Simulation summary

transition-state theory on ωB97M-V//r2SCAN+rVV10 gives the reaction O-Si(OEt)3* + H2O → O-Si(OH)(OEt)2* + EtOH (co-reactant's ligand exchange; following O-H* + Si(OEt)4 → O-Si(OEt)3* + EtOH; the grafted Si is bonded to one O of the surface) on alpha-cristobalite SiO2 (101) surface, single silanol coverage 4.9 /nm² (1.63 nm² slab cell) (remark: r2SCAN+rVV10 missed its lab check on barriers; a higher saddle may lie on the way) a log₁₀ of the rate of crossing the barrier from the gas, per free site, in s⁻¹, at p = 1 Torr and T = 100 °C of -9.0, a log₁₀ of the rate of crossing the barrier from the gas, per free site, in s⁻¹, at p = 1 Torr and T = 200 °C of -7.0, a log₁₀ of the rate of crossing the barrier from the gas, per free site, in s⁻¹, at p = 1 Torr and T = 300 °C of -5.7, a log₁₀ of the rate of crossing the barrier from the gas, per free site, in s⁻¹, at p = 1 Torr and T = 400 °C of -4.8, a log10 of the rate constant in s⁻¹ from the adsorbed state at 100 °C of -6.3 and a log10 of the rate constant in s⁻¹ from the adsorbed state at 200 °C of -2.6.

transition-state theory on r2SCAN+rVV10 gives the etch step (*Ge)SiH2Cl + HCl(g) → *GeH + SiH2Cl2(g) (HCl breaking the last Si-Ge back bond) on Ge(111), with one H on each top Ge atom (1.25 nm² cell) (remark: this method missed its lab check on barriers) a base-10 logarithm of the reaction rate in s⁻¹ per unoccupied site, starting from the gaseous reactant at 1 Torr and 25 °C of -17.5, a base-10 logarithm of the reaction rate in s⁻¹ per unoccupied site, starting from the gaseous reactant at 1 Torr and 250 °C of -8.9, a base-10 logarithm of the reaction rate in s⁻¹ per unoccupied site, starting from the gaseous reactant at 1 Torr and 600 °C of -4.3, a log10 of the rate constant in s⁻¹ for reaction from the adsorbed state at 25 °C of -11.5 and a log10 of the rate constant in s⁻¹ for reaction from the adsorbed state at 250 °C of -1.7.

transition-state theory on rev-vdW-DF2//r2SCAN+rVV10 gives the reaction NH3 → NH2* + H* (dissociative adsorption) on bare InP(110) (1.47 nm² cell) (remark: r2SCAN+rVV10 missed its lab check on barriers) a log₁₀ of the rate of crossing the barrier from the gas, per free site, in s⁻¹, at p = 1 Torr and T = 300 °C of -4.1, a log₁₀ of the rate of crossing the barrier from the gas, per free site, in s⁻¹, at p = 1 Torr and T = 400 °C of -3.2, a log10 of the rate constant in s⁻¹ from the adsorbed state at 100 °C of -10.7, a log10 of the rate constant in s⁻¹ from the adsorbed state at 200 °C of -5.8, a log10 of the rate constant in s⁻¹ from the adsorbed state at 300 °C of -2.7 and a log10 of the rate constant in s⁻¹ from the adsorbed state at 400 °C of -0.4.

transition-state theory on HSE06-D3(BJ)//r2SCAN+rVV10 gives the etch step (*Si)2(*SiH)Si• + CH2F2(g) → (*Si)2(*SiH)SiF + CH2F(g) (the dangling bond taking F from CH2F2) on Si(100)-(2×1), with one H on each dimer atom (1.18 nm² cell) (remark: this method missed its lab check on barriers; semilocal DFT tends to lower or remove radicals' barriers) a base-10 logarithm of the reaction rate in s⁻¹ per unoccupied site, starting from the gaseous reactant at 1 Torr and 25 °C of -15.1, a base-10 logarithm of the reaction rate in s⁻¹ per unoccupied site, starting from the gaseous reactant at 1 Torr and 250 °C of -7.4, a base-10 logarithm of the reaction rate in s⁻¹ per unoccupied site, starting from the gaseous reactant at 1 Torr and 600 °C of -3.0, a log10 of the rate constant in s⁻¹ for reaction from the adsorbed state at 25 °C of -7.3 and a log10 of the rate constant in s⁻¹ for reaction from the adsorbed state at 250 °C of 1.2.

transition-state theory on rev-vdW-DF2//r2SCAN+rVV10 predicts that the etch step (*Si)GeF3 + HF(g) → *SiH + GeF4(g) (HF breaking the last Ge-Si back bond; once the site has reacted with 2 HF) on (2×1) Si0.5Ge0.5(100) with one hydrogen atom chemisorbed on each atom of the surface dimers (at the Ge atom initially coordinated to three F at 1.73, 1.75 and 1.75 Å and one Si at 2.39 Å, breaking the 2.39 Å bond, 1.22 nm² supercell) (remark: r2SCAN+rVV10 missed its lab check on barriers; one random arrangement of the alloy) has a base-10 logarithm of the reaction rate in s⁻¹ per unoccupied site, starting from the gaseous reactant at 1 Torr and 25 °C of -23.4, a base-10 logarithm of the reaction rate in s⁻¹ per unoccupied site, starting from the gaseous reactant at 1 Torr and 250 °C of -12.2, a base-10 logarithm of the reaction rate in s⁻¹ per unoccupied site, starting from the gaseous reactant at 1 Torr and 600 °C of -6.1, a log10 of the rate constant in s⁻¹ for reaction from the adsorbed state at 25 °C of -20.0, a log10 of the rate constant in s⁻¹ for reaction from the adsorbed state at 250 °C of -6.2 and a log10 of the rate constant in s⁻¹ for reaction from the adsorbed state at 600 °C of 1.2.

transition-state theory on rev-vdW-DF2//r2SCAN+rVV10 predicts that the reaction Sb(CH3)3(g) → Sb(CH3)2* + CH3* (dissociative adsorption; Sb(CH3)2 goes to the As atom and CH3 to the In atom) at two bonded surface atoms (bare In and bare As) on clean (110) face of InAs (1.57 nm² slab cell) (remark: r2SCAN+rVV10 missed its lab check on barriers; a higher saddle may lie on the way) has a log₁₀ of the rate of crossing the barrier from the gas, per free site, in s⁻¹, at p = 1 Torr and T = 400 °C of -7.3, a log₁₀ of the rate of crossing the barrier from the gas, per free site, in s⁻¹, at p = 1 Torr and T = 550 °C of -5.8, a log₁₀ of the rate of crossing the barrier from the gas, per free site, in s⁻¹, at p = 1 Torr and T = 700 °C of -4.7, a log10 of the rate constant in s⁻¹ from the adsorbed state at 400 °C of -0.8, a log10 of the rate constant in s⁻¹ from the adsorbed state at 550 °C of 1.7 and a log10 of the rate constant in s⁻¹ from the adsorbed state at 700 °C of 3.4.

transition-state theory on rev-vdW-DF2//r2SCAN+rVV10 gives the reaction H(g) + CH3* → CH2* + H2(g) (abstraction by a radical) at a surface Si atom on otherwise H-covered 4H-SiC(0001) (a neighbouring Si bears H, 0.98 nm² cell) (remark: r2SCAN+rVV10 missed its lab check on barriers) a log₁₀ of the rate of crossing the barrier from the gas, per free site, in s⁻¹, at p = 1 Torr and T = 1100 °C of 4.8, a log₁₀ of the rate of crossing the barrier from the gas, per free site, in s⁻¹, at p = 1 Torr and T = 1350 °C of 4.9 and a log₁₀ of the rate of crossing the barrier from the gas, per free site, in s⁻¹, at p = 1 Torr and T = 1600 °C of 4.9.

transition-state theory on HSE06-D3(BJ)//r2SCAN+rVV10 predicts that the reaction N-Zr(C5H5)(NMe2)2* + N2H4 → N-Zr(C5H5)(NMe2)(NHNH2)* + HNMe2 (co-reactant's ligand exchange; following N-H* + ZrCp(NMe2)3 → N-Zr(C5H5)(NMe2)2* + HNMe2; the grafted Zr is bonded to one NH of the surface) on (0001) face of β-Si3N4 bearing 6.0 NH2 and 6.0 NH per 100 Å² (periodic cell with a 1.50 nm² cross section) (remark: r2SCAN+rVV10 missed its lab check on barriers) has a base-10 logarithm of the forward reaction rate (s⁻¹ per vacant site) for the gaseous reactant at 1 Torr and 100 °C of -3.6, a base-10 logarithm of the forward reaction rate (s⁻¹ per vacant site) for the gaseous reactant at 1 Torr and 200 °C of -2.5, a base-10 logarithm of the forward reaction rate (s⁻¹ per vacant site) for the gaseous reactant at 1 Torr and 300 °C of -1.8, a base-10 logarithm of the forward reaction rate (s⁻¹ per vacant site) for the gaseous reactant at 1 Torr and 400 °C of -1.2, a log10 of the rate constant (s⁻¹) for reaction from the adsorbed state at 100 °C of 0.9 and a log10 of the rate constant (s⁻¹) for reaction from the adsorbed state at 200 °C of 3.2.

transition-state theory on HSE06-D3(BJ)//r2SCAN+rVV10 gives the reaction N2H4(g) → NH2* + NH2* (dissociative adsorption; NH2 goes to the N atom and NH2 to the In atom) at two bonded surface atoms (bare In and bare N) on clean InN(11-20) (1.40 nm² cell) (remark: r2SCAN+rVV10 missed its lab check on barriers; a higher saddle may lie on the way) a log₁₀ of the rate of crossing the barrier from the gas, per free site, in s⁻¹, at p = 1 Torr and T = 550 °C of -9.0, a log₁₀ of the rate of crossing the barrier from the gas, per free site, in s⁻¹, at p = 1 Torr and T = 700 °C of -7.3, a log10 of the rate constant in s⁻¹ from the adsorbed state at 400 °C of -13.8, a log10 of the rate constant in s⁻¹ from the adsorbed state at 550 °C of -8.6 and a log10 of the rate constant in s⁻¹ from the adsorbed state at 700 °C of -5.1.

transition-state theory on rev-vdW-DF2//r2SCAN+rVV10 gives the etch step *TiF + HF(g) → *TiF-F + H (on 1 O) (HF splitting its H-F bond; once the site has reacted with 1 HF) on bare r-TiO2(110) (r = rutile) (lateral cell area of 1.15 nm²) (remark: not checked against measurements; a higher saddle may lie on the way; sensitive to the slab's thickness) a log10 of the rate per vacant site in s⁻¹ for barrier crossing from the gas phase, 1 Torr and 250 °C of 1.9, a log10 of the rate per vacant site in s⁻¹ for barrier crossing from the gas phase, 1 Torr and 600 °C of 2.2, a log10 of the rate constant (s⁻¹) from the adsorbed state at 25 °C of -0.5, a log10 of the rate constant (s⁻¹) from the adsorbed state at 250 °C of 5.4 and a log10 of the rate constant (s⁻¹) from the adsorbed state at 600 °C of 8.6.

transition-state theory on HSE06-D3(BJ)//r2SCAN+rVV10 gives the ligand transfer O* + CF4 → O-CF3* + F*, which hands F to a top Al atom (originally bonded to 3 O) on clean a-Al2O3 (lateral cell area of 1.11 nm²) (remark: not checked against measurements; one patch of a glass that a learned potential made) a log10 of the rate per vacant site in s⁻¹ for barrier crossing from the gas phase, 1 Torr and 150 °C of -17.1, a log10 of the rate per vacant site in s⁻¹ for barrier crossing from the gas phase, 1 Torr and 250 °C of -13.4, a log10 of the rate per vacant site in s⁻¹ for barrier crossing from the gas phase, 1 Torr and 350 °C of -10.9, a log10 of the rate constant (s⁻¹) from the adsorbed state at 150 °C of -8.8, a log10 of the rate constant (s⁻¹) from the adsorbed state at 250 °C of -4.8 and a log10 of the rate constant (s⁻¹) from the adsorbed state at 350 °C of -2.1.

transition-state theory on r2SCAN+rVV10 gives the reaction H2S → SH* + H* (dissociative adsorption) on pristine GaAs(110) surface (1.35 nm² slab cell) (remark: this method missed its lab check on barriers) a log₁₀ of the rate of crossing the barrier from the gas, per free site, in s⁻¹, at p = 1 Torr and T = 200 °C of 1.0, a log₁₀ of the rate of crossing the barrier from the gas, per free site, in s⁻¹, at p = 1 Torr and T = 300 °C of 1.2, a log₁₀ of the rate of crossing the barrier from the gas, per free site, in s⁻¹, at p = 1 Torr and T = 400 °C of 1.4, a log10 of the rate constant in s⁻¹ from the adsorbed state at 100 °C of 0.7, a log10 of the rate constant in s⁻¹ from the adsorbed state at 200 °C of 3.3 and a log10 of the rate constant in s⁻¹ from the adsorbed state at 300 °C of 4.9.

transition-state theory on rev-vdW-DF2//r2SCAN+rVV10 gives the etch step (*N)(*O)2Si(OH) + H2O(g) → (*O)2Si(OH)2 + *NH (H2O breaking the Si-N back bond) on amorphous Si2N2O with NH2, OH and NH surface densities of 1.7, 3.4 and 3.4 nm⁻², respectively (at the Si atom initially coordinated to three O at 1.62, 1.63 and 1.63 Å and one N at 1.71 Å, breaking the 1.71 Å bond, 1.18 nm² supercell) (remark: r2SCAN+rVV10 missed its lab check on barriers; a higher saddle may lie on the way; its edge-sharing tetrahedra may be unusually reactive; one patch of a glass that a learned potential made; one site of one small amorphous model; the surface is metastable, as it has a lower form) a base-10 logarithm of the reaction rate in s⁻¹ per unoccupied site, starting from the gaseous reactant at 1 Torr and 250 °C of -5.6, a base-10 logarithm of the reaction rate in s⁻¹ per unoccupied site, starting from the gaseous reactant at 1 Torr and 600 °C of -2.5, a log10 of the rate constant in s⁻¹ for reaction from the adsorbed state at 25 °C of -14.2, a log10 of the rate constant in s⁻¹ for reaction from the adsorbed state at 250 °C of -2.5 and a log10 of the rate constant in s⁻¹ for reaction from the adsorbed state at 600 °C of 3.7.

transition-state theory on r2SCAN+rVV10 gives the ligand transfer F* + BCl3 → Cl* + BFCl2, which hands Cl to a top Al atom (originally bonded to 5 F) on a-AlF3 (lateral cell area of 1.39 nm²) (remark: this method missed its lab check on barriers; one site of one small amorphous model; the barrier may be largely the molecule's release from another site) a log10 of the rate per vacant site in s⁻¹ for barrier crossing from the gas phase, 1 Torr and 150 °C of 2.0, a log10 of the rate per vacant site in s⁻¹ for barrier crossing from the gas phase, 1 Torr and 250 °C of 1.8, a log10 of the rate per vacant site in s⁻¹ for barrier crossing from the gas phase, 1 Torr and 350 °C of 1.7, a log10 of the rate constant (s⁻¹) from the adsorbed state at 150 °C of 5.2, a log10 of the rate constant (s⁻¹) from the adsorbed state at 250 °C of 6.5 and a log10 of the rate constant (s⁻¹) from the adsorbed state at 350 °C of 7.4.

transition-state theory on HSE06-D3(BJ)//r2SCAN+rVV10 predicts that the reaction O-La(C5H5)2* + H2O → O-La(C5H5)(OH)* + CpH (co-reactant's ligand exchange; following O-H* + LaCp3 → O-La(C5H5)2* + CpH; the grafted La is bonded to one O and two OH of the surface) on hydroxylated hexagonal La2O3(0001), with 10.0 OH per nm² (1.20 nm² cell) (remark: r2SCAN+rVV10 missed its lab check on barriers; the barrier may be largely the molecule's release from another site; the products lie above the transition state; the reference surface relaxed to a lower form; the surface rearranged as it relaxed) has a log₁₀ of the rate of crossing the barrier from the gas, per free site, in s⁻¹, at p = 1 Torr and T = 200 °C of 2.6, a log₁₀ of the rate of crossing the barrier from the gas, per free site, in s⁻¹, at p = 1 Torr and T = 300 °C of 2.6, a log₁₀ of the rate of crossing the barrier from the gas, per free site, in s⁻¹, at p = 1 Torr and T = 400 °C of 2.6, a log10 of the rate constant in s⁻¹ from the adsorbed state at 100 °C of 2.2, a log10 of the rate constant in s⁻¹ from the adsorbed state at 200 °C of 4.6 and a log10 of the rate constant in s⁻¹ from the adsorbed state at 300 °C of 6.2.

transition-state theory on rev-vdW-DF2//r2SCAN+rVV10 gives the ligand transfer F* + BCl3 → Cl* + BFCl2, which hands Cl to a top La atom (originally bonded to 9 F; already with 1 Cl in place of as many F) on LaF3(0001) (1.33 nm² cell) (remark: r2SCAN+rVV10 missed its lab check on barriers; a lower path may exist; other bonds change too) a log10 of the rate per vacant site in s⁻¹ for barrier crossing from the gas phase, 1 Torr and 350 °C of 4.1, a log10 of the rate constant (s⁻¹) from the adsorbed state at 150 °C of 6.2, a log10 of the rate constant (s⁻¹) from the adsorbed state at 250 °C of 7.5 and a log10 of the rate constant (s⁻¹) from the adsorbed state at 350 °C of 8.4.